DFT results

hexagonal Ti5Ge3 (space group P63/mcm, No. 193) was studied in r2SCAN, where its highest mode slope equals 4.4 cm-1/GPa, its highest mode Gruneisen parameter equals 1.61, its least Gruneisen parameter of modes from 50 cm-1 equals 0.6 and its bulk modulus equals 139 GPa.
Within r2SCAN, D03-ordered Fe3Co is found to have a highest mode slope of 2.4 cm-1/GPa, a highest mode Gruneisen parameter of 1.54, a least Gruneisen parameter of modes from 50 cm-1 of 1.54 and a bulk modulus of 199 GPa.
CaNiSi2 (space group Cmcm) was studied in r2SCAN, where its highest mode slope equals 6.2 cm-1/GPa, its highest mode Gruneisen parameter equals 1.44, its least Gruneisen parameter of modes from 50 cm-1 equals 0.9 and its bulk modulus equals 100 GPa.
Within r2SCAN+rVV10, orthorhombic GeF2 (germanium difluoride) (space group P212121, No. 19) is found to have a highest mode slope of -6.3 cm-1/GPa, a highest mode Gruneisen parameter of -0.21, a least Gruneisen parameter of modes from 50 cm-1 of -0.4 and a bulk modulus of 18 GPa.